Computed values

compound	space group	system	method	remark	result
single copper atom substituted into the ruthenium lattice 4.4 Å beneath the (10-11) face	-	-	rev-vdW-DF2	this method missed its lab check on pure metals	substitution energy of Cu for Ru relative to bulk Cu and bulk Ru 0.89 eV
Ta2O5 glass	-	reaction Ta-O + H2S → Ta-SH + H-O of one molecule with one Ta-O bond, single site chosen for a low-energy product: bond length 1.94 Å, Ta under attack with 6 O neighbors, departing O with 2 Ta neighbors and a bond angle of 133°	r2SCAN on r2SCAN+rVV10 geometries	barely checked against measurements; a learned potential made the glass; other bonds change too; probably about 0.2 eV too low, to judge by coupled cluster on molecules; the search is unsure in glasses with a metal; the attacked bond doesn't fully break; a higher saddle may lie on the way	ΔE‡ (relative to the separated gas molecule and glass) 4.18 eV
adsorbate-free Co (0001) facet	-	surface Co atom (bonded to 9 Co, and to Al of the adsorbate; 0.2 Å above the adsorbate-free surface's top heavy atom; one of 2 alike) beside the adsorbed product of the step AlHMe2 → AlMe2* + H*, surface concentration Γ = 1.19 nm⁻²	r2SCAN on r2SCAN+rVV10 geometries	the product may have lower forms	ground-state Bader charge of Co -0.01 e; Q_Bader of Co (final state, incl. core-hole charge) -0.07 e; ground-state local spin moment of Co 1.79 μB; local spin magnetic moment on Co in the core-hole state 0.48 μB
hydroxyl-terminated wurtzite ZnO(0001) with bridging OH at a surface density of 5.6 nm⁻²	-	surface Zn atom (bonded to 4 O; 1.3 Å below the adsorbate-free surface's top heavy atom; one of 2 alike) beside intact adsorbed NH3, surface concentration Γ = 0.92 nm⁻²	PBEsol ΔSCF on r2SCAN+rVV10 geometries	the slab has an unscreened polarization field; the slab's own field lowers the top's lines by roughly 0.2 eV against the substrate's; a bond of the surface opens	Zn 2p3/2 core-level shift with respect to the substrate line 0.36 eV
GeSe2 glass	-	reaction Ge-Se + H2S → Ge-SH + H-Se of one molecule with one Ge-Se bond, at the bond giving the lowest saddle point located	rev-vdW-DF2 on r2SCAN+rVV10 geometries	barely checked against measurements; a learned potential made the glass; probably about 0.2 eV too low, to judge by coupled cluster on molecules; the attacked bond doesn't fully break	activation energy relative to the molecule's lowest-energy state next to the bond 0.57 eV
amorphous oxide with a metal composition of In:Ga:Zn = 2:1:3	-	Zn atom (bonded to 5 O; to 4 O without the defect; 2.49 Å from the defect) at interstitial H (charge -1; as a hydroxyl; nearest metals Zn at 2.5 Å, Zn at 2.5 Å, In at 2.7 Å, Ga at 2.7 Å and Zn at 3.2 Å)	r²SCAN	such values missed their lab check; a learned potential made the glass; it may ionize in a larger cell; metals trap two of the electrons, and in HSE06 such forms are almost never as stable as charge +1; the sign means little, as η is near 1	⁶⁷Zn quadrupolar coupling constant C_Q 15.0 MHz; quadrupole asymmetry parameter η 0.91
wet-etch step cleaving the Si-H bond of Si(GeH3)3-H (SiGe cluster model) with HF2⁻ and NH4⁺ in water	-	with 3 extra water molecules treated explicitly, 1 mol L⁻¹ preassembled etchant, via an associative pathway	LC-ωPBE-D3(BJ)/SMD//B3LYP-D4	this method missed its lab check	Gibbs free energy of the reactant complex relative to the separated reactants at 25 °C 21.5 kJ/mol; G(adduct intermediate) − G(separated reactants) at 25 °C 74.4 kJ/mol; ΔG(TS2, Si–H cleavage + H transfer) vs. separated reactants at 25 °C 91.7 kJ/mol; relative Gibbs energy of the post-reaction complex (25 °C, separated reactants as zero) -21.6 kJ/mol
wurtzite GaN	P63mc	O on N's site next to a vacancy of N, charge +1, spin 1/2, about Cs symmetry, nucleus: O with 4 Ga at 1.97 to 2.10 Å, part of the defect, 2.1 Å from the atom with the most spin	HSE	-	smallest-magnitude principal value of the ¹⁷O hyperfine tensor -99.1 MHz; oxygen-17 hyperfine interaction tensor eigenvalue with the middle absolute value -99.3 MHz; largest-magnitude principal value of the ¹⁷O hyperfine tensor -125 MHz; core-polarization contribution to the ¹⁷O isotropic hyperfine coupling constant 5.42 MHz
HfZrO4	Pc	Al on Zr's site next to La on Hf's site, polar orthorhombic phase, Hf and Zr in alternate (001) planes, charge -2, atom: O with 1 Al at 1.81 Å, 1 Zr at 2.06 Å and 1 La at 2.41 Å, 1.8 Å from the defect	r2SCAN ΔSCF	such values missed their lab check	O 1s core-level shift relative to the same site in the perfect crystal -0.66 eV; O 1s BE shift referenced to the mean over O sites in the pristine host -0.88 eV; O 1s BE shift due to initial-state effects, relative to the same lattice site in the pristine bulk -0.81 eV; final-state contribution to the O 1s core-level shift relative to the same site in the perfect crystal 0.15 eV
amorphous In-Zn oxide (In:Zn = 1:1)	-	In atom (bonded to 5 O; 2.56 Å from the defect) at an O vacancy holding one H (charge -1; as H on metal; the missing O was bonded to 1 In and 3 Zn; nearest metals Zn at 2.2 Å, Zn at 2.2 Å, Zn at 2.2 Å, In at 2.3 Å and Zn at 2.7 Å)	LAK on r2SCAN geometries	such values missed their lab check, which had only other elements; a learned potential made the glass; it may ionize in a larger cell; metals trap two of the electrons, and in HSE06 such forms are almost never as stable as charge +1	¹¹⁵In nuclear quadrupole coupling constant (C_Q) 262 MHz
substitution of C6H4NO2⁻ for H2O in aqueous [Ce(H2O)8]³⁺ to form [Ce(C6H4NO2)(H2O)7]²⁺	-	ligand, in any protonation state: picolinate	r2SCAN-D4/SMD//B3LYP-D4 with no outer waters	the same calculation in ωB97M-V/SMD missed its lab check; the method's mean absolute error on like measurements is 10.1 log units; Ce's f orbital was held fixed, which can move it by several kJ/mol	lg K for complex formation at 25 °C 8.8
MoO(OH)Br2 adsorbate on a Mo/Si-terminated (110) slab of tetragonal MoSi2	-	-	rev-vdW-DF2	this method missed its lab check	formation energy referenced to solid Mo and gas-phase HBr, H2O and H2 -4.85 eV